According to DFT-r2SCAN, a neutral Al-on-Mn antisite in LaMn4Al8 (I4/mmm) (26-atom cell) (remark: not the ground state) has a density of states within about 0.4 eV of the Fermi level of 0.476 states/eV per atom, a spin polarisation near the Fermi level of -34.63 %, a net spin moment of the cell of 19.56 μB and a largest spin moment on one atom of 3.137 μB. At the DFT-HSE06 level, RuNi5 (Pmmn) (remark: doubtful: it includes the strain energy of another functional's geometry) shows a formation energy of -0.05 eV/atom. As measured, undoped SiO2 (phase not stated) has a band gap of 8.8 eV (approximate value). According to DD-RSH-CAM, the point defect Nb(Si) (site 2 of 4) in SiO2 (silicon dioxide) (P1) (5% Nb substitution) (remark: doubtful) has a calculated widest gap near the Fermi level of 6.919 eV. According to MS0, CrAsSe (Pca2_1) has a largest spin moment on one atom of 2.977 μB. At the DFT-HSE06 level, a (10-10) thin film of TaCrAlC (≈8-Å-thick layer with the outermost Al substituted by Si, indices in the ordered crystal's lattice basis) shows a calculated band gap of 0.00 eV. At the WC level, Nb3Si2 (P4/mbm) shows a density of states within about 0.4 eV of the Fermi level of 0.602 states/eV per atom. At the DFT-PBEsol level, the (110) surface of Sn2GeSi (I-42d) (4.3 Å film, hydrogen-capped) shows an ionization potential of 4.91 eV. According to DFT-PBEsol, the point defect As(Se) in Cu2HgGeS2Se2 (C2) (on 1 of 8 sublattice sites) has a calculated gap between filled and empty levels of 0.000 eV. At the DFT-r2SCAN level, HfZrSiGeO8 (I-4m2) shows a formation energy of -3.17 eV/atom. At the DFT-PBEsol level, a ZnIn2GeN4(100) slab (I-42m) (thickness t = 9.5 Å) shows a work function of 5.69 eV. At the EAM (force field) level, Ti4PdPt3 (Fmm2) shows a bulk modulus of 158 GPa. According to vdW-DF, the point defect Ge(O) (1-fold site) in shcherbinaite (vanadia) (on 1 of 20 sublattice sites) has a net spin moment of the cell of 4 μB and a largest spin moment on one atom of 0.869 μB. According to rMS-RPBEl, a two-dimensional structure of NiRe2O8 (nickel(II) perrhenate) (P-3m1) (1 monolayer) has an ionization potential of 7.86 eV. According to DFT-r2SCAN, a MoCrC(11-20) slab (P3m1) (thickness t = 5.9 Å) (remark: doubtful) has a density of states within about 0.2 eV of the Fermi level of 0.746 states/eV per atom, a spin polarisation near the Fermi level of 4.78 % and a largest spin moment on one atom of 2.872 μB. According to r2SCAN+SOC, the point defect Ba(La) in CaLa2CoBi (P2/m) (on 1 of 12 sublattice sites) has a density of states within about 0.4 eV of the Fermi level of 0.535 states/eV per atom. According to PET-OMAD-S (machine-learned potential), SrPd2Bi (Pna2_1) has a lowest optical phonon at the zone centre (negative if imaginary) of 24.40 cm⁻¹.